DFT results

According to PBEsol+DMFT, FeNi2B (space group Pnma) (+1.5% biaxial strain in the (001) plane) has a largest paramagnetic-state d-shell local moment at long times of 1.831 μ_B and a largest equal-time local magnetic moment of any d shell of 2.345 μ_B. At the PBEsol+DMFT level, HfTaMn2 (space group Cmmm) shows a largest paramagnetic-state d-shell local moment at long times of 0.278 μ_B, a largest equal-time local magnetic moment of any d shell of 1.829 μ_B and a quasiparticle mass renormalization of 1.332. According to PBEsol+DMFT, PtCo4Ni3 (space group Pmm2) (-1% biaxial strain in the (010) plane) has a largest paramagnetic-state d-shell local moment at long times of 1.163 μ_B, a largest equal-time local magnetic moment of any d shell of 1.718 μ_B and a quasiparticle mass renormalization of 2.475. According to PBEsol+DMFT, Ta4Ru3Co (space group I4/mmm) has a largest paramagnetic-state d-shell local moment at long times of 0.860 μ_B, a largest equal-time local magnetic moment of any d shell of 1.593 μ_B and a quasiparticle mass renormalization of 1.540. At the PBEsol+DMFT level, cubic TiAl3 (-0.75% biaxial strain in the (001) plane) shows a largest paramagnetic-state d-shell local moment at long times of 0.162 μ_B, a largest equal-time local magnetic moment of any d shell of 1.656 μ_B and a quasiparticle mass renormalization of 1.128. At the PBEsol+DMFT level, TaVO4 (space group Pmc2_1) shows a largest paramagnetic-state d-shell local moment at long times of 1.926 μ_B and a largest equal-time local magnetic moment of any d shell of 2.142 μ_B. According to PBEsol+DMFT, HfZrCo4 (space group F-43m) has a largest paramagnetic-state d-shell local moment at long times of 0.249 μ_B, a largest equal-time local magnetic moment of any d shell of 1.478 μ_B and a quasiparticle mass renormalization of 1.419. According to PBEsol+DMFT, Cd2WMoN4 (space group P-6m2) has a largest paramagnetic-state d-shell local moment at long times of 0.000 μ_B, a largest equal-time local magnetic moment of any d shell of 1.668 μ_B and a quasiparticle mass renormalization of 1.024.